Simulation summary

* uncoated rutile-phase SnO$_{2}$(110), ordered monolayer of the amine C4H11N (R-NH2 → RNH2*, R = butyl), 3.11 molecules/nm², 2 per cell: BEEF-vdW on rev-vdW-DF2 geometries (remark: this kind of calculation missed its lab check; sensitive to the slab's thickness; such changes were mostly too negative) change in work function on coating (the step in the vacuum level, with no band bending) -2.40 eV